{"formula": "ruthenium(VIII) oxide", "sg": "C2/c", "case": "uniaxial [001] strain of -0.8%", "xc": "r2SCAN+D3(BJ)", "remark": "doubtful", "direction-averaged hole mass m_h (harmonic mean) [m0]": 2.450}
{"formula": "ScAlN2", "sg": "R-3m", "case": "+1% biaxial strain in the (10-10) plane, other dimensions held", "xc": "DFT-PBEsol", "direction-averaged hole mass m_h (harmonic mean) [m0]": 0.485, "strain energy per atom [meV atom⁻¹]": 3.284, "average in-plane normal stress (+ tensile, − compressive) [GPa]": 5.598}
{"formula": "ordered LiTa₀.₅Nb₀.₅O₃", "sg": "R3̄", "case": "under biaxial strain of +2% in the (0001) plane", "xc": "mBJ", "direction-averaged hole mass m_h (harmonic mean) [m0]": 2.586}
{"formula": "ordered In₀.₅Al₀.₅N", "sg": "Pna2₁", "case": "uniaxial [010] strain of -1%", "xc": "DFT-PBE", "direction-averaged hole mass m_h (harmonic mean) [m0]": 0.569, "strain energy per atom [meV atom⁻¹]": 0.916, "longitudinal stress in uniaxial tension (+) or compression (−) [GPa]": -2.163}
{"formula": "magnesium metatitanate", "sg": "P4mm", "case": "at a pressure of 15 GPa", "xc": "SCAN", "remark": "doubtful", "direction-averaged hole mass m_h (harmonic mean) [m0]": 1.394}
{"formula": "Ga₂Cu₃ScO₆", "sg": "C2/m", "xc": "DFT-PBE", "remark": "doubtful", "direction-averaged hole mass m_h (harmonic mean) [m0]": 4.610}
{"formula": "ordered Hf₀.₆Zr₀.₄S₂", "sg": "C2/m", "case": "uniaxial [010] strain of -1%", "xc": "PBE+D3(BJ)", "direction-averaged hole mass m_h (harmonic mean) [m0]": 0.629, "strain energy per atom [meV atom⁻¹]": 0.997, "longitudinal stress in uniaxial tension (+) or compression (−) [GPa]": -1.405}
{"formula": "Ge5Si7", "sg": "Cm", "case": "+1% biaxial strain in the (001) plane, other dimensions held", "xc": "DFT-PBEsol", "direction-averaged hole mass m_h (harmonic mean) [m0]": 0.161}
{"formula": "Sc2TiSiO7", "sg": "Cm", "case": "+1% uniaxial strain along [100]", "xc": "DFT-PBEsol", "remark": "doubtful", "direction-averaged hole mass m_h (harmonic mean) [m0]": 5.284}
{"formula": "Hg2SO4", "sg": "P2/c", "case": "-1% biaxial strain in the (001) plane", "xc": "r2SCAN+rVV10", "direction-averaged hole mass m_h (harmonic mean) [m0]": 0.509}
{"formula": "ordered Rb₀.₅Na₀.₅LiO", "sg": "Pmn2₁", "case": "uniaxial [001] strain of +2.4%", "xc": "PBE+D4", "direction-averaged hole mass m_h (harmonic mean) [m0]": 1.904}
{"formula": "wurtzite cadmium telluride", "sg": "P6₃mc", "expt.": "CdTe (F-43m): hole mass = 0.72 m_e", "xc": "DFT-PBE", "direction-averaged hole mass m_h (harmonic mean) [m0]": 0.172}